Computed values

We ran DFT (PBEsol) on ordered MgSn₀.₅Si₀.₅N₂ (I4̄) and found that its hole mass (harmonic mean over directions) is 1.066 m_e, its shear modulus (Hill average) is 76.20 GPa, its Young's modulus (Hill average) is 195.7 GPa, its elastic constant C11 is 225.4 GPa and its elastic constant C12 is 101.7 GPa.
When K2HfF4Cl2 (C2/m) is calculated with r2SCAN+SOC (remark: doubtful), the hole mass (harmonic mean over directions) is 7.255 m_e.
When ordered Sr₀.₇₅Ca₁.₂₅NF (Cm) is calculated with HSE06 hybrid DFT (remark: doubtful), the hole mass (harmonic mean over directions) is 2.343 m_e.
We ran DFT-LDA on BeLiP (P6₃/mmc) and found that its hole mass (harmonic mean over directions) is 0.452 m_e.
We ran r2SCAN meta-GGA on BaHfO₈Sb₂ (C2/m) (remark: doubtful) and found that its hole mass (harmonic mean over directions) is 3.544 m_e.
When IrNa₄O₄ (C2/m) is calculated with HSE06 hybrid DFT (remark: doubtful), the hole mass (harmonic mean over directions) is 2.893 m_e.
We ran r2SCAN meta-GGA on CsKO₃Sn₂ (C2) and found that its hole mass (harmonic mean over directions) is 0.339 m_e.
When Ba2Bi2O2S3 (C2/m) is calculated with optB88-vdW (remark: doubtful), the hole mass (harmonic mean over directions) is 0.799 m_e.
When ordered Rb₀.₅Na₀.₅BeP (P4mm) is calculated with DFT (PBEsol) (remark: doubtful), the hole mass (harmonic mean over directions) is 0.426 m_e.
When AlCu₃Ga₂S₆ (C2/m) is calculated with DFT (PBEsol) (remark: doubtful), the hole mass (harmonic mean over directions) is 0.631 m_e.
When Be₇HgS₅Se₃ (P3m1) is calculated with GAM, the hole mass (harmonic mean over directions) is 0.758 m_e.
We ran r2SCAN+D4 on ordered CsAl₀.₅Ga₀.₅F₄ (I4/mmm) and found that its hole mass (harmonic mean over directions) is 2.237 m_e and its highest zone-centre vibration of the computed cell is 692.2 cm⁻¹.
We ran TM on Ag₂BiBr₆Na (R3) (remark: doubtful) and found that its hole mass (harmonic mean over directions) is 1.191 m_e.
We ran DFT-LDA on K2TeBr4I2 (I4/m) and found that its hole mass (harmonic mean over directions) is 1.057 m_e.
When Li2CdBr4 (P-42m) is calculated with r2SCAN meta-GGA, the hole mass (harmonic mean over directions) is 1.289 m_e.
When At₂Zn (P3̄m1) is calculated with LDA (VWN), the hole mass (harmonic mean over directions) is 0.452 m_e.
We ran r2SCAN+D4 on CuRbS (Cmcm) (remark: doubtful) and found that its hole mass (harmonic mean over directions) is 1.414 m_e.
When Ga3Al3P4As2 (P3m1) is calculated with rMS-RPBEl, the hole mass (harmonic mean over directions) is 0.276 m_e.
We ran LDA (VWN) on Al₂N₄ScY (C2/m) and found that its hole mass (harmonic mean over directions) is 0.461 m_e.
When Br₆F₃LaLuY (Cm) is calculated with HSE06+D3(BJ), the hole mass (harmonic mean over directions) is 1.375 m_e, the shear modulus (Hill average) is 15.45 GPa, the Young's modulus (Hill average) is 38.61 GPa, the highest zone-centre vibration of the computed cell is 502.1 cm⁻¹, the energy of mixing from YLu2F3Br6 and La2YF3Br6 in the C2/m structure is 1.631 meV/atom and the Poisson's ratio (Hill average) is 0.249.
We ran r2SCAN+D3(BJ)-ATM on AlF₆Rh (R3̄) (remark: doubtful) and found that its hole mass (harmonic mean over directions) is 6.426 m_e.
When Ag₂O₂Zn (Ibam) is calculated with r2SCAN meta-GGA, the hole mass (harmonic mean over directions) is 0.792 m_e.
When CdCs₂Se₂ (Ibam) is calculated with DFT (PBEsol) (remark: doubtful), the hole mass (harmonic mean over directions) is 1.421 m_e.
We ran r2SCAN+D3(BJ) on GeI₂Sr₄Te (P2/m) (remark: doubtful) and found that its hole mass (harmonic mean over directions) is 0.473 m_e.